Task: estimate the r2SCAN on HSE06 geometries result for a pair made of interstitial Cu and N substituting for O in alpha-quartz SiO2 (charge +2, spin 1, about C1 symmetry, nucleus: O with 2 Si at 1.64 to 1.66 Å, 2.52 Å from the atom with the most spin) (remark: in a test radical the isotropic part was over 25% off the all-electron value).
Answer: isotropic ¹⁷O HFCC -15.8 MHz and b(¹⁷O) in A∥ = a + 2b -5.27 MHz